[HSE06 on r2SCAN geometries] heavily doped Ge (Fd-3m) with O substituting for 1.56% of the host atoms (6.8×10²⁰ cm⁻³), periodic array of neutral dopants, at the undoped r2SCAN lattice, site symmetry mm2, no spin-orbit coupling, conduction band edge taken at L (remark: not checked against measurements; another form is close in energy, and other methods may prefer it): shift on doping of the fourth-lowest level into which the valence band edge splits = 0.584 eV, spectral weight of the fourth-lowest level into which the valence band edge splits = 15 %